Simulation summary

| Crystal | Symmetry | System | Method | Stored elastic energy at 1% elongation [meV/atom] | Stored elastic energy at 2.5% elongation [meV/atom] | Stored elastic energy at 5% elongation [meV/atom] | Stored elastic energy at 7.5% elongation [meV/atom] | Stored elastic energy at 10% elongation [meV/atom] | Stored elastic energy at 12.5% elongation [meV/atom] |
|---|---|---|---|---|---|---|---|---|---|
| cubic iron (Fe) | Im-3m, No. 229 | tensile axis ∥ [111], all other σ_ij = 0 | DFT-PBEsol | 1.1 | 6.4 | 22.3 | 43.9 | 70.5 | 102.5 |